First-principles data

rhombohedral SrMg2V2O8 (space group #160) by PET-OMat-S (machine-learned potential) (remark: doubtful: the cell and its end members may not have kept one structure) → alloy formation enthalpy from the R-3m parent compounds Sr3V2O8 and Mg3V2O8 115 meV/atom